LAK + Landauer transport gives the Σ5 (001) twist grain boundary in rock-salt TaC (remark: the same calculation in r2SCAN missed its lab check on pure metals' clean boundaries) a resistance–area product (RA) of 2.27 fΩ m², a mean reflection coefficient for electrons of 68.2 % and an area-normalized Landauer conductance of 0.3007 ×10¹⁵ S/m².
PBEsol + Landauer transport predicts that the Ru-substituted Σ27 (1 -4 1)/(-11 -4 5) asymmetric boundary (Al site, θ = 35.4°) of CsCl-type RuAl (lowest-energy candidate structure, antisites per unit area: 1.77 nm⁻²) (remark: the same calculation in r2SCAN missed its lab check on pure metals' clean boundaries; without spin, though a magnetic state lies lower) has a resistance–area product (RA) of 1.76 fΩ m², a 1 − T̄ for electrons incident from the (1 -4 1) grain (T̄ = mean transmission probability) of 69.7 %, a 1 − T̄ for electrons incident from the (-11 -4 5) grain (T̄ = mean transmission probability) of 70.6 % and an area-normalized Landauer conductance of 0.3992 ×10¹⁵ S/m².
r2SCAN + Landauer transport predicts that the Si-terminated fluorite CoSi2(111) / C11b WSi2(110) junction (listed from the bottom up, matched at 4:3 surface cells, strained by up to 2.3%, close-packed rows parallel) (remark: this method missed its lab check on sharp joins of pure metals; an idealized interface; sensitive to the cell, as the crystal has few channels) has a resistance–area product (RA) of 12.9 fΩ m², an average reflected fraction of electrons incident from the lower CoSi2 crystal of 92.8 %, an average reflection probability of electrons arriving from the overlying WSi2 of 57.2 % and an area-normalized Landauer conductance of 0.05830 ×10¹⁵ S/m².
LAK + Landauer transport gives a junction of two fcc Rh(111) electrodes with 7.1 F atoms per nm² between them (bottom-up layer sequence, 0° between close-packed rows, leads aligned with one another) (remark: the same calculation in r2SCAN missed its lab check on sharp joins of pure metals; an idealized interface) a resistance–area product (RA) of 0.410 fΩ m², a mean reflection coefficient for electrons of 47.6 % and an area-normalized Landauer conductance of 1.161 ×10¹⁵ S/m².
LAK + Landauer transport predicts that the Σ5 (310)[001] symmetric tilt grain boundary in fcc Ir (remark: the same calculation in r2SCAN missed its lab check) has a resistance–area product (RA) of 0.822 fΩ m², a mean reflection coefficient for electrons of 62.4 % and an area-normalized Landauer conductance of 0.7586 ×10¹⁵ S/m².
r2SCAN + Landauer transport gives the Σ75 (7-51)[11-2] symmetric tilt grain boundary in fcc Al (remark: this method missed its lab check) a resistance–area product (RA) of 0.365 fΩ m², a mean reflection coefficient for electrons of 33.5 % and an area-normalized Landauer conductance of 0.9192 ×10¹⁵ S/m².
r2SCAN + Landauer transport predicts that the fluorite-type CoSi2(111)/O (14.7 nm⁻²)/CoSi2(111) junction with both leads Si-terminated (bottom to top, close-packed rows parallel, leads twinned) (remark: this method missed its lab check on sharp joins of pure metals; an idealized interface) has a resistance–area product (RA) of 52.8 fΩ m², a mean reflection coefficient for electrons of 97.8 % and an area-normalized Landauer conductance of 0.01851 ×10¹⁵ S/m².
PBEsol+SOC + Landauer transport gives the Σ7 (21-30)[0001] symmetric tilt grain boundary in hcp Hf (remark: the same calculation in r2SCAN missed its lab check) a resistance–area product (RA) of 2.79 fΩ m², a mean reflection coefficient for electrons of 58.6 % and an area-normalized Landauer conductance of 0.2096 ×10¹⁵ S/m².
LAK + Landauer transport predicts that the Σ11 (113)[1-10] symmetric tilt grain boundary in rock-salt ZrN (remark: the same calculation in r2SCAN missed its lab check on pure metals' clean boundaries) has a resistance–area product (RA) of 5.24 fΩ m², a mean reflection coefficient for electrons of 85.3 % and an area-normalized Landauer conductance of 0.1629 ×10¹⁵ S/m².
r2SCAN + Landauer transport predicts that the CsCl-type RhAl(110) / 3.2 O atoms per nm² / CsCl-type RhAl(110) junction (listed from the bottom up, close-packed rows parallel) (remark: this method missed its lab check on sharp joins of pure metals; an idealized interface) has a resistance–area product (RA) of 3.44 fΩ m², a mean reflection coefficient for electrons of 58.8 % and an area-normalized Landauer conductance of 0.1708 ×10¹⁵ S/m².
LAK + Landauer transport predicts that the asymmetric 35.4° grain boundary (1 -4 1)/(-11 -4 5) (Σ27) in L12 Al3Sc (remark: the same calculation in r2SCAN missed its lab check on pure metals' clean boundaries) has a resistance–area product (RA) of 1.78 fΩ m², a 1 − T̄ for electrons incident from the (1 -4 1) grain (T̄ = mean transmission probability) of 51.0 %, a 1 − T̄ for electrons incident from the (-11 -4 5) grain (T̄ = mean transmission probability) of 49.8 % and an area-normalized Landauer conductance of 0.2826 ×10¹⁵ S/m².
PBEsol + Landauer transport gives the (203)[010] symmetric tilt grain boundary in C11b MoSi2 (remark: the same calculation in r2SCAN missed its lab check on pure metals' clean boundaries; sensitive to the cell, as the crystal has few channels) a resistance–area product (RA) of 14.0 fΩ m², a mean reflection coefficient for electrons of 67.4 % and an area-normalized Landauer conductance of 0.04801 ×10¹⁵ S/m².
r2SCAN + Landauer transport predicts that the fcc Cu(111) / one sheet of h-BN / fcc Cu(111) junction (listed from the bottom up, strained by up to 0.3%, close-packed rows parallel, the two leads twinned, taking the sheet's zigzag rows) (remark: this method missed its lab check on sharp joins of pure metals; an idealized interface) has a resistance–area product (RA) of 11.7 fΩ m², a mean reflection coefficient for electrons of 92.9 % and an area-normalized Landauer conductance of 0.07960 ×10¹⁵ S/m².
r2SCAN + Landauer transport gives the Cu(111)/TiSi(010) interface (fcc/FeB structure) (bottom-up layer order, 12:2 surface-cell ratio, up to 0.7% applied strain, close-packed rows parallel) (remark: this method missed its lab check on sharp joins of pure metals; an idealized interface; it has moments that may be an artifact) a resistance–area product (RA) of 6.02 fΩ m², a R̄ (incident from bottom Cu) of 89.5 %, an average reflection probability of electrons arriving from the overlying TiSi of 52.0 % and an area-normalized Landauer conductance of 0.1176 ×10¹⁵ S/m².
PBEsol + Landauer transport predicts that the boundary in a bicrystal of MnP-type NiSi twinned on (201) (remark: the same calculation in r2SCAN missed its lab check on pure metals' clean boundaries) has a resistance–area product (RA) of 1.21 fΩ m², a mean reflection coefficient for electrons of 44.2 % and an area-normalized Landauer conductance of 0.3667 ×10¹⁵ S/m².
LAK + Landauer transport gives the bcc Mo(110) / 7 atomic planes of N-terminated rock-salt TaN(111) / bcc Mo(110) junction (listed from the bottom up, matched at 6:5:6 surface cells, strained by up to 0.9%, each crystal's close-packed rows turned from the last one's by 19° then 19°) (remark: the same calculation in r2SCAN missed its lab check on sharp joins of pure metals; an idealized interface) a resistance–area product (RA) of 3.45 fΩ m², a mean reflection coefficient for electrons of 79.3 % and an area-normalized Landauer conductance of 0.2297 ×10¹⁵ S/m².
r2SCAN + Landauer transport predicts that the Σ3 [1-10] (441)/(225) asymmetrical tilt grain boundary in bcc tungsten (remark: this method missed its lab check; may not be converged) has a resistance–area product (RA) of 1.55 fΩ m², a 1 − T̄ for electrons incident from the (441) grain (T̄ = mean transmission probability) of 55.4 %, a 1 − T̄ for electrons incident from the (225) grain (T̄ = mean transmission probability) of 57.1 % and an area-normalized Landauer conductance of 0.3633 ×10¹⁵ S/m².
PBEsol+SOC + Landauer transport predicts that the a fault with a vector of about [0.44 -0.38 0.5], which began as the Al-rich antiphase boundary on (2 1 0) with displacement vector 1/2[1 -1 1] in CsCl-type OsAl (remark: the same calculation in r2SCAN missed its lab check on pure metals' clean boundaries; it slid to another displacement vector as it relaxed) has a resistance–area product (RA) of 2.10 fΩ m², a mean reflection coefficient for electrons of 72.3 % and an area-normalized Landauer conductance of 0.3433 ×10¹⁵ S/m².
LAK + Landauer transport predicts that the FeB-type TiSi 94° (-1 -2 1)/(-3 -2 5) asymmetric GB (remark: the same calculation in r2SCAN missed its lab check on pure metals' clean boundaries) has a resistance–area product (RA) of 6.43 fΩ m², a 1 − T̄ for electrons incident from the (-1 -2 1) grain (T̄ = mean transmission probability) of 60.6 %, a 1 − T̄ for electrons incident from the (-3 -2 5) grain (T̄ = mean transmission probability) of 59.7 % and an area-normalized Landauer conductance of 0.09356 ×10¹⁵ S/m².
r2SCAN + Landauer transport predicts that the Σ13 (510)[001] symmetric tilt grain boundary in bcc Ta (remark: this method missed its lab check) has a resistance–area product (RA) of 0.514 fΩ m², a mean reflection coefficient for electrons of 47.6 % and an area-normalized Landauer conductance of 0.9269 ×10¹⁵ S/m².
LAK + Landauer transport predicts that the hcp Ru(0001) / FeB-type TiSi(010) junction (listed from the bottom up, matched at 15:3 surface cells, strained by up to 1.6%, each crystal's close-packed rows turned from the last one's by 8°) (remark: the same calculation in r2SCAN missed its lab check on sharp joins of pure metals; an idealized interface) has a resistance–area product (RA) of 4.27 fΩ m², a R̄ (incident from bottom Ru) of 90.9 %, an average reflection probability of electrons arriving from the overlying TiSi of 39.5 % and an area-normalized Landauer conductance of 0.1526 ×10¹⁵ S/m².
r2SCAN + Landauer transport predicts that the bcc W(110)/hcp Ti(0001) (7 ML)/bcc W(110) junction (bottom layer first, 15, 14 and 15 surface cells matched in that order, strain at most 1.3%, close-packed rows parallel) (remark: this method missed its lab check on sharp joins of pure metals; an idealized interface) has a resistance–area product (RA) of 4.70 fΩ m², a mean reflection coefficient for electrons of 79.2 % and an area-normalized Landauer conductance of 0.1685 ×10¹⁵ S/m².
PBEsol + Landauer transport predicts that the Ta-terminated rock-salt TaN(111) / Al-terminated θ-CuAl2(110) junction (stacking from bottom to top, 7:3 coincidence cell, strain ≤ 1.6%, close-packed rows rotated by 17° from one crystal to the next) (remark: the same calculation in r2SCAN missed its lab check on sharp joins of pure metals; an idealized interface; may not be converged; a lower structure may exist) has a resistance–area product (RA) of 2.40 fΩ m², an average reflected fraction of electrons incident from the lower TaN crystal of 81.6 %, an average reflection probability of electrons arriving from the overlying CuAl2 of 66.2 % and an area-normalized Landauer conductance of 0.3076 ×10¹⁵ S/m².
r2SCAN + Landauer transport predicts that the Σ99 (7 7 10)[1-10] symmetric tilt grain boundary in bcc Mo (remark: this method missed its lab check; may not be converged) has a resistance–area product (RA) of 0.750 fΩ m², a mean reflection coefficient for electrons of 47.5 % and an area-normalized Landauer conductance of 0.6331 ×10¹⁵ S/m².
PBEsol + Landauer transport gives the (332)[1-10] symmetric tilt grain boundary in θ-CuAl2 (remark: the same calculation in r2SCAN missed its lab check on pure metals' clean boundaries; may include another fault beside the boundary) a resistance–area product (RA) of 0.408 fΩ m², a mean reflection coefficient for electrons of 28.7 % and an area-normalized Landauer conductance of 0.7045 ×10¹⁵ S/m².
PBEsol+SOC + Landauer transport gives the (118)[1-10] symmetric tilt grain boundary in C11b WSi2 (remark: the same calculation in r2SCAN missed its lab check on pure metals' clean boundaries; sensitive to the cell, as the crystal has few channels; may not be converged) a resistance–area product (RA) of 9.88 fΩ m², a mean reflection coefficient for electrons of 61.5 % and an area-normalized Landauer conductance of 0.06230 ×10¹⁵ S/m².
LAK + Landauer transport gives the hcp Ru(0001) / Pnma Rh2Si(010) junction (stacking from bottom to top, 12:2 coincidence cell, strain ≤ 2.4%, close-packed rows rotated by 3° from one crystal to the next) (remark: the same calculation in r2SCAN missed its lab check on sharp joins of pure metals; an idealized interface) a resistance–area product (RA) of 2.02 fΩ m², a R̄ (incident from bottom Ru) of 82.2 %, an average reflection probability of electrons arriving from the overlying Rh2Si of 37.9 % and an area-normalized Landauer conductance of 0.2969 ×10¹⁵ S/m².
PBEsol + Landauer transport predicts that the boundary in a bicrystal of WC-type TaN twinned on (10-13) (remark: the same calculation in r2SCAN missed its lab check on pure metals' clean boundaries; sensitive to the cell, as the crystal has few channels) has a resistance–area product (RA) of 45.6 fΩ m², a mean reflection coefficient for electrons of 60.9 % and an area-normalized Landauer conductance of 0.01333 ×10¹⁵ S/m².
PBEsol + Landauer transport gives the Cu(111)/RuAl(110) interface (fcc/CsCl structure) (bottom-up layer order, 18:8 surface-cell ratio, up to 1.3% applied strain, close-packed rows parallel) (remark: the same calculation in r2SCAN missed its lab check on sharp joins of pure metals; an idealized interface; its magnetic state is unsure) a resistance–area product (RA) of 1.00 fΩ m², a R̄ (incident from bottom Cu) of 50.7 %, an average reflection probability of electrons arriving from the overlying RuAl of 59.7 % and an area-normalized Landauer conductance of 0.5497 ×10¹⁵ S/m².
LAK + Landauer transport predicts that the rock-salt TiC(001) / hcp Ru(0001) junction (stacking from bottom to top, 10:15 coincidence cell, strain ≤ 1.3%, close-packed rows rotated by 4° from one crystal to the next) (remark: the same calculation in r2SCAN missed its lab check on sharp joins of pure metals; an idealized interface) has a resistance–area product (RA) of 5.64 fΩ m², an average reflected fraction of electrons incident from the lower TiC crystal of 56.9 %, a R̄ (incident from top Ru) of 92.2 % and an area-normalized Landauer conductance of 0.1321 ×10¹⁵ S/m².
PBEsol + Landauer transport gives the fcc Cu(111) / Os2Al3-type Ru2Al3(110) junction (listed from the bottom up, matched at 12:2 surface cells, strained by up to 2.6%, each crystal's close-packed rows turned from the last one's by 11°) (remark: the same calculation in r2SCAN missed its lab check on sharp joins of pure metals; an idealized interface) a resistance–area product (RA) of 1.63 fΩ m², a R̄ (incident from bottom Cu) of 70.6 %, an average reflection probability of electrons arriving from the overlying Ru2Al3 of 36.1 % and an area-normalized Landauer conductance of 0.3281 ×10¹⁵ S/m².
PBEsol + Landauer transport gives the C40 VSi2(0001) / 7 Cl atoms per nm² / C40 VSi2(0001) junction (listed from the bottom up, close-packed rows parallel) (remark: the same calculation in r2SCAN missed its lab check on sharp joins of pure metals; an idealized interface; its magnetic state is unsure) a resistance–area product (RA) of 9.90 fΩ m², a mean reflection coefficient for electrons of 81.3 % and an area-normalized Landauer conductance of 0.08206 ×10¹⁵ S/m².